Simulation summary

amorphous HfO2 with 6.7 OH groups/nm², O atom (in C4H10O3P; bonded to P; accepting 2 H bonds from O) of reacted BuPO3H2 (split into C4H10O3P (on Hf) and H (on O)), θ = 0.42 nm⁻²; HSE06 ΔSCF on r²SCAN+rVV10 geometries (remark: its lab check passed, but had no case like this; one small patch, and a learned potential made the glass; other products may be lower); O 1s core-level binding energy (CLBE, from the surface's pre-adsorption vacuum level, aligned to one measured peak) 535.41 eV; O 1s relative binding energy (substrate line set to zero) 1.06 eV
alpha-quartz SiO2 in P3221, Re on Si's site, charge 0, spin 1/2, about C2 symmetry, nucleus: O with 1 Si at 1.63 Å and 1 Re at 1.86 Å, 1.86 Å from the atom with the most spin, mean of 2 alike; r²SCAN on HSE06 geometries (remark: in a test radical the isotropic part was over 25% off the all-electron value); ¹⁷O hyperfine coupling (Axx + Ayy + Azz)/3 -4.80 MHz; ¹⁷O dipolar hyperfine coupling T (A∥ = a_iso + 2T) -8.29 MHz